Computed values

At the PBEsol on rescaled r2SCAN geometries level, (111) cleavage through a layer of substitutional Be on Ir sites in Ir (space group Fm-3m) (beryllium sheet concentration 3.91/nm², equivalent to 1 in every 4 primitive planar cells, neutral supercell, split at an interlayer distance of 2.22 Å) (remark: the same calculation in r2SCAN missed its lab check) shows a change in relaxed cleavage energy per beryllium atom (energy of segregation from the crystal to the cleaved surface, negative means embrittlement) of 0.15 eV and a relative change in relaxed cleavage energy compared with the pristine crystal of 1.8 %.